r²SCAN predicts that the SrCu₄Si₂ (1 3 1) surface [Cmmm, No. 65] has a work function Φ of 3.97 eV.